Calculated properties

- SiGe in P-6m2, (0001) surface, 19.3 Å film, hydrogen-capped: DFT (LDA) ionization potential (IP) 4.38 eV
- wolframite-type NbScO4 in P2/c, (010)-oriented surface, 17.0 Å thick film: mBEEF ionization potential (IP) 7.47 eV
- BiLaO2Te in I4mm, (100)-oriented surface, 8.1 Å thick film: HSE03 ionization potential (IP) 4.11 eV
- SnNaBr3 in Cmc21, two-dimensional crystal, thickness of 2 layers: DFT (LDA) ionization potential (IP) 6.53 eV